Calculated properties

Q: What does r²SCAN give for an O atom (bonded to 1 In, 1 Ga and 2 Zn; to 2 In and 2 Zn without the defect; 3.49 Å from the defect) at an O vacancy (charge 0; the missing O was bonded to 1 In, 1 Ga and 2 Zn; nearest metals Ga at 1.5 Å, Zn at 1.8 Å, In at 2.3 Å, Zn at 2.6 Å and Ga at 3.4 Å) in amorphous InGaZnO4 generated with a cooling rate of 270 K/ps (remark: not checked against measurements; a learned potential made the glass; the structure isn't a minimum in HSE06; includes a lasting rearrangement of the glass; with the core hole its sign may differ)?
A: The initial-state O 1s core-level binding energy shift relative to the O average in the defect-free film is 0.06 eV and the O 1s binding energy shift in the initial-state approximation, relative to the same atom without the defect is 0.33 eV.